Calculated properties

At the r²SCAN molecular dynamics level, one impact of a neutral 5 eV H atom on (100) face of TiN with no adsorbed species (perpendicular impact aimed 1.08 Å off the topmost N and 1.12 Å off Ti 0.2 Å under the top, slab held at 0 K, depths counted downward from the highest host atom, negative above it) (remark: one trajectory, not a mean; leaves out the loss to the electrons, which may be larger) shows a distance from the projectile to its nearest atom (at 0.3 fs) of 2.83 Å, a distance from the projectile to its nearest atom (at 2.2 fs) of 2.26 Å, a distance from the projectile to its nearest atom (at 4.1 fs) of 1.77 Å, a distance from the projectile to its nearest atom (at 6 fs) of 1.35 Å, a distance from the projectile to its nearest atom (at 8.7 fs) of 1.06 Å and a distance from the projectile to its nearest atom (at 11.2 fs) of 0.92 Å. At the HSE06 hybrid DFT level, an O-vacancy defect near the SiO2/Si(001) interface, structure 3 (within non-crystalline SiO2, 0.4 Å from interface no. 1) (remark: one site in one model; shallow levels aren't counted) shows a stable charge across the gap of Si of 0.00 e. At the r²SCAN+rVV10//rev-vdW-DF2 level, the dissociation of adsorbed RhCl(CO)2 into adsorbed RhCl(CO) and CO on the Al/Rh-terminated RhAl(110) surface bearing 5.9 Cl atoms per nm² (lateral cell area: 1.01 nm²) (remark: the same calculation in rev-vdW-DF2 missed its lab check on clean surfaces' barriers; an adsorbed state may be short-lived) shows an activation barrier from the adsorbed reactant of 0.65 eV. According to GGA-PBEsol, the Ruddlesden-Popper phase Ba4Zr3O10 ((001) film at +2% biaxial strain, space group Cmce, the ideal Ruddlesden-Popper cell's axes a ≤ b, single domain at 0 K and fixed strain) (remark: not checked against measurements; its symmetry isn't settled) has a mean static permittivity of 107, a static permittivity normal to the film of 26.1, a static permittivity along a of 147, a static permittivity along b of 147 and a static permittivity along c of 26.1. At the r2SCAN meta-GGA level, the (F_O + Be_Ga) complex in beta-gallia in C2/m, No. 12 (charge 0, at a 4-fold site of Ga and a 3-fold site of O, Cs symmetry) shows a mean distance from Be to 3 O neighbours (for the defect's Be) of 1.588 Å, a mean distance from F to 2 Ga neighbours (for the defect's F) of 2.023 Å and a net spin moment of 0 μB. According to r2SCAN meta-GGA, the (Mg_Si + Cl_C) complex in 4H-silicon carbide in P63mc, No. 186 (4H polytype, 0 charge state, C1 symmetry) has a mean distance from Mg to 3 C neighbours (for the defect's Mg) of 2.019 Å and a net spin moment of 1 μB. According to optB88-vdW//rev-vdW-DF2, the aluminum amidinate Al(iPr-amd)Cl2 on the NiAl (110) surface terminated by aluminum and nickel (iPr-amd: N,N'-diisopropylacetamidinate) (remark: the same calculation in rev-vdW-DF2 missed its lab check on binding energies) has a harmonic free energy of adsorption at 10 Pa (200 °C) of 0.25 eV. At the HSE06 hybrid DFT level, the (Zn_Al + Ti_Al) complex in wurtzite aluminum nitride (charge +1, spin 1/2, about Cs symmetry, nucleus: N with 3 Al at 1.85 to 1.88 Å and 1 Zn at 1.95 Å, 3.29 Å from the atom with the most spin, mean of 2 alike) shows an isotropic ¹⁴N hyperfine coupling a of 2.80 MHz, an axial ¹⁴N hyperfine coupling b (A∥ = a + 2b) of 3.62 MHz, a quadrupole coupling eQVzz/h of ¹⁴N of 1.14 MHz, a field-gradient asymmetry η of 0.38, a net spin on the atom (in its Voronoi cell) of 0.067 electrons and a net s spin on the atom (in its PAW sphere) of 0.002 electrons. At the LAK ΔSCF on r²SCAN geometries level, an In atom (neighbours O at 2.17, 2.18, 2.18, 2.22, 2.22 and 2.43 Å; nearest metal In at 3.09 Å; 3.34 Å from the defect) at interstitial H (charge +1; as a hydroxyl; nearest metals Ga at 2.4 Å, Zn at 2.4 Å, Ga at 2.9 Å, Zn at 3.0 Å and In at 3.3 Å) in amorphous oxide with a metal composition of In:Ga:Zn = 2:1:2 (remark: not checked against measurements; a learned potential made the glass; without the cell's charged background, about 0.2 eV higher per unit of positive charge) shows a core-level In 3d binding-energy shift (relative to its element's mean in the defect-free film) of 0.48 eV. According to r2SCAN meta-GGA, chlorine hopping between interstitial positions in tungsten semicarbide in P-31m, No. 162 (at the energy maximum along the (001) in-plane migration path, 6 W and 5 C around Cl) has a vibrational energy ħω of Cl in the fixed host (lower of two modes across the path) of 33 meV and a vibrational energy ħω of Cl in the fixed host (higher of two modes across the path) of 46 meV. At the LC-ωPBE-D3(BJ)/SMD//B3LYP-D4 level, the aqueous cleavage of the Ge-O bond of Ge(OH)3-OSiH3 (a cluster model of SiGe's oxide) by OH⁻ (1 further explicit water, etchant at 1 mol/L, associative path) (remark: this method missed its lab check; with so few waters the barrier may be far off) shows a Gibbs energy barrier at 25 °C (largest rise from the reactants or any minimum reached first) of 32.5 kJ/mol and a log10 of the Eyring rate per bond in s⁻¹ (25 °C, 1 mol/L of etchant) of 7.1. According to rev-vdW-DF2//r²SCAN+rVV10, the ligand transfer F* + HCOOH → HCOO* + HF, which hands HCOO to a top La atom (originally bonded to 9 F) on LaF3 surface with (0001) orientation (A = 1.33 nm² per surface cell) (remark: not checked against measurements) has an adsorption energy before reaction (negative if bound) of -0.87 eV, a reaction energy (from the separated reactants to the separated products) of 0.06 eV, a reaction energy (from the separated reactants to the adsorbed products, before desorption) of -0.77 eV and a desorption energy of the gaseous product of 0.83 eV. At the r²SCAN+rVV10//rev-vdW-DF2 level, Ta(CH3)3Cl2 adsorbed on Al-terminated Al3Ta(110) precovered with 17.2 Al per nm² (1.4 nm² cell) (remark: the same calculation in rev-vdW-DF2 missed its lab check on clean surfaces) shows an adsorption energy (negative if bound) of -0.48 eV. According to HSE06 hybrid DFT, a near-interface Si vacancy in Si2N2O/Si(001) (9.0 Å into the Si from interface 2, at a site bonded to 4 Si) (remark: one site in one model; a nearby site is lower; a lower state of another sort isn't counted; a broken-symmetry spin state; this method missed its lab check) has a vertical level above valence band of Si (charge +1 to 0) of 0.40 eV, a relaxation energy after the vertical transition (charge +1 to 0) of 0.30 eV, a vertical level above valence band of Si (charge 0 to +1) of -0.02 eV, a relaxation energy after the vertical transition (charge 0 to +1) of 0.12 eV and a mass-weighted displacement ΔQ between the charge states (+1/0) of 4.7 amu^½ Å. According to DD-r²SCAN, interstitial F next to interstitial O in diamond cubic Si in Fd-3m (net spin 1 μB at charge 0 and 0 μB at charge -1, in a metastable form at charge 0) (remark: one charge is never the lowest (negative U); from an extrapolated curve; such barriers missed their lab check, and real ones can be far lower) has a Marcus capture barrier (electron capture at charge 0) of 0.19 eV, a classical capture barrier from the configuration-coordinate curves (hole capture at charge -1) of 0.00 eV and a Marcus capture barrier (hole capture at charge -1) of 0.01 eV. At the r²SCAN+rVV10//rev-vdW-DF2 level, the reaction SiH3N(C(CH3)(NCH(CH3)2))(CH(CH3)2)* → iPr-amd* + SiH3* on Cu(111) (iPr-amd: N,N'-diisopropylacetamidinate) (remark: not checked against measurements; a lower, chelated state may have been missed) shows a reaction energy (each species adsorbed separately) of -0.11 eV.